| crystal | symmetry | system | theory | result |
|---|---|---|---|---|
| LuAgF4 | P4/mmm | - | HSE | crystal density 6.998 g/cm3; average nearest-neighbor distance 2.314 Å; unit-cell parameter a 3.787 Å; lattice parameter c 5.938 Å; average distance from the Lu site to its 8 nearest neighbors 2.265 Å |
| SrPtCuZn | R3m, no. 160 | [1-100] axis strained by +2.4%, remaining dimensions unchanged | HSE | theoretical electronic band gap 0.00 eV |